Computed values

PET-OMAD-S (machine-learned potential) predicts that CaAuAs in I4<sub>1</sub>md has a lowest zone-centre optic mode frequency (negative when imaginary) of 46.36 cm^-1.